DFT results

formula  symmetry  case  theory  remark  result  measured
SrFeBi2O6  R3  spins up-up-down  HSE06  -  calculated band gap 0.8 eV  -
WSn2S6 (tungsten tin sulfide)  C2/m, No. 12  +2% uniaxial strain along [010]  r2SCAN+rVV10  -  density of states within about 0.2 eV of the Fermi level 0.430 states/eV per atom; energy relative to the unstrained cell 2.726 meV/atom; uniaxial stress, positive in tension 2.142 GPa  -
enargite-type copper selenophosphate  -  +3% uniaxial strain along [100], other dimensions held  SevenNet-l3i5 (machine-learned potential)  -  energy relative to the unstrained cell 4.518 meV/atom; uniaxial stress, positive in tension 2.245 GPa  -
BaMnNiAs2  I-4m2  spins parallel  LDA  -  magnetic moment 0.0 μB/atom  -
PbCd4S5 (lead cadmium sulfide)  Imm2, No. 44  -  PBEsol+D3(BJ)  -  calculated band gap 1.5 eV  -
NbRu2In  Fm-3m  -  r2SCAN  -  density of states within about 0.2 eV of the Fermi level 0.092 states/eV per atom; shear modulus (Hill average) 109.9 GPa; Young's modulus (Hill average) 284.4 GPa; elastic constant C11 367.4 GPa; elastic constant C12 161.3 GPa; elastic constant C44 114.7 GPa  -
Pb3Zn2S5 (lead zinc sulfide)  R3m, No. 160  -  TM  -  calculated band gap 1.0 eV  -
RbBrF6 (rubidium hexafluorobromate)  R-3m, No. 166  -  LDA  -  elastic constant C33 52.15 GPa; elastic constant C44 11.29 GPa; Poisson's ratio (Hill average) 0.329; longitudinal speed of sound in a polycrystal 3.657 km/s; transverse speed of sound in a polycrystal 1.847 km/s; elastic Debye temperature 250.5 K  -
MgCd3Te4  P21/m  -  optPBE-vdW  -  density of states within about 0.4 eV of the Fermi level 0.290 states/eV per atom  -
FeCsO6I  P312, No. 149  at 5 GPa  SCAN  -  largest spin moment on one atom 1.647 μB  -
BiFeO3 (bismuth ferrite)  P4mm, No. 99  -1.5% uniaxial strain along [100]  optB88-vdW  -  largest spin moment on one atom 3.673 μB  unstrained BiFeO3 (R3c): ordered moment = 3.75 μB (for Fe)
Pd-Sn compound Pd3Sn  Fm-3m, No. 225  on the lattice of Li3Sn  TM  -  density of states within about 0.2 eV of the Fermi level 0.450 states/eV per atom; mean Fermi velocity 7.895 10⁵ m/s  -
HfNi6Ge6 (hafnium nickel germanide)  P6/mmm, No. 191  -0.75% biaxial strain in the (0001) plane  r2SCAN+SOC  -  volume 13 Å³/atom  -
ordered In0.5Al1.5BN3  P3m1, No. 156  at 10 GPa  optB88-vdW  -  calculated band gap 1.2 eV  -
Ag-Au-Pb compound AgAu2Pb  Cmc2_1, No. 36  -0.75% biaxial strain in the (100) plane  PBEsol  -  volume 20 Å³/atom  -
Sr3ZnS4  P4/mmm  -  PET-OMat-S+D3(BJ) (machine-learned potential)  without LO-TO splitting  highest zone-center phonon 364 cm-1  -
D022-type trinickel aluminide  -  -  PBEsol  -  volume 11 Å³/atom  -
TiAlPt10P2 (titanium aluminum platinum phosphide)  I4/mmm, No. 139  -  PET-MAD-S 1.6 (machine-learned potential)  -  volume 15 Å³/atom  -
Ni-Co-Sn compound Ni5Co2Sn  I4/mmm, No. 139  at 10 GPa  HSE03  -  calculated band gap 0.0 eV  -
Mg3Pb2S4Se  R3m, No. 160  -  PBEsol  -  hole mass (harmonic mean over directions) 1.950 m_e  -
La4AgAuSi4 (lanthanum silver gold silicide)  Cm, No. 8  -  PET-OMAD-S (machine-learned potential)  -  formation energy -0.8 eV/atom  -
Nb7W6O30 (niobium tungsten oxide)  P3, No. 143  -  PBEsol  -  density of states within about 0.4 eV of the Fermi level 0.414 states/eV per atom  -
Mn-Pd-Al compound Mn2PdAl3  P4/mmm, No. 123  no spin  PBEsol  -  volume 13 Å³/atom  -
TiSeS4  P2/m  -  PBEsol+DMFT  -  largest lasting moment of a d shell in the paramagnet 0.035 μB; largest instantaneous moment of a d shell 1.450 μB  -
SnCl3Br  Pmn2_1, No. 31  at 1 GPa  TASK  -  hole mass (harmonic mean over directions) 2.156 m_e  -
ordered Cd0.25Zn0.75Se0.75Te0.25  R3m, No. 160  -  HSE06  -  calculated band gap 1.6 eV  -
NbPSe  P4/nmm, No. 129  -  r2SCAN  -  elastic constant C33 33.98 GPa; elastic constant C44 7.54 GPa; Poisson's ratio (Hill average) 0.283  -
Cu2MnSiSSe3  Cm  -  HSE06  -  magnetic moment 0.6 μB/atom  -
SnI2O3S2  P3121  -  r2SCAN+D3(BJ)  -  volume 26 Å³/atom  -
Hf2Nb2WC5 (hafnium niobium tungsten carbide)  R3m, No. 160  -  HSE06  -  formation energy -0.7 eV/atom  -
Al2CuAgO4  P-6m2  -  LDA  -  electron effective mass 0.71 m_e  -
W2MoVTe8 (tungsten molybdenum vanadium telluride)  P3m1, No. 156  +1.5% biaxial strain in the (0001) plane, other dimensions held  rev-vdW-DF2  -  largest spin moment on one atom 0.925 μB; energy relative to the unstrained cell 4.980 meV/atom; mean in-plane stress, positive in tension 2.077 GPa  -